crystal & space group & functional & remark & net magnetic moment μ [μ_B/atom] \\
\hline
BaPd3As2 & P6/mmm & DFT (r2SCAN) & - & 0.00 \\
LiMn2AsN & P4/mmm & DFT (r2SCAN) & - & 0.00 \\
Ti2NSe & P6_3/mmc & DFT (PBE) & - & 0.00 \\
RbZn4As3 & R-3m & DFT (r2SCAN) & - & 0.00 \\
Sr2CaSnS4 & Pmn2_1 & DFT (r2SCAN) & - & 0.00 \\
Li3Ti3As4 & P-3m1 & DFT (r2SCAN) & the magnetic order is undecided & 0.09 \\
YSc2B6 & P6/mmm & DFT (r2SCAN) & - & 0.00 \\
Ca7As3 & P6_3mc & DFT (PBE) & - & 0.30 \\
Li4Fe6O11 & C2/m & DFT (r2SCAN) & - & 0.00 \\
Sc4Pt7Ga6 & R-3m & DFT (r2SCAN) & - & 0.00 \\
germanium dioxide (GeO2) & Cmc2_1 & DFT (r2SCAN) & - & 0.00 \\
cesium cadmium bromide (CsCdBr3) & Imma & r2SCAN+rVV10 & - & 0.00 \\
Ba2Fe3O6Te & P4_2/mmc & DFT (r2SCAN) & the magnetic order is undecided & 0.00 \\
OsOF3 & Aem2 & DFT (r2SCAN) & - & 0.00 \\
α-copper(II) orthovanadate & - & DFT (r2SCAN) & - & 0.00 \\
NaGdCuI5 & C2 & DFT (r2SCAN) & - & 0.88 \\
AgAuBr2 & C2/m & DFT (r2SCAN) & - & 0.00 \\
rhombohedral lanthanum oxyfluoride & R-3m & HSE06+D3 & - & 0.00 \\
SbAsTe2I2 & Cm & r2SCAN+rVV10 & - & 0.00 \\
Li2GeVO5 & P4/nmm & DFT (r2SCAN) & - & 0.11 \\
TcCo3P2 & Pmn2_1 & r2SCAN+rVV10 & - & 0.65 \\
Ti2MnFeCo4 & R-3m & DFT (r2SCAN) & - & 1.36 \\
Cs3GdI6 & R-3c & DFT (PBE) & - & 0.70 \\
spinel Ni3O4 & - & r2SCAN+U & - & 0.00 \\